Simulation summary

## Sr$_2$SI$_2$ (R$\bar{3}$m)
r2SCAN+D3(BJ) results
second-order elastic constant C$_{13}$: 9.29 GPa
second-order elastic constant C$_{33}$: 24.70 GPa
second-order elastic constant C$_{44}$: 7.20 GPa
ν$_H$: 0.257

## NaSrSbCl6 (P312), on the lattice of NaCaSbCl6
r²SCAN results
second-order elastic constant C$_{13}$: 20.42 GPa
second-order elastic constant C$_{33}$: 30.33 GPa
second-order elastic constant C$_{44}$: 10.75 GPa
ν$_H$: 0.355
longitudinal acoustic velocity (polycrystalline average): 3.629 km/s
polycrystalline shear wave velocity: 1.722 km/s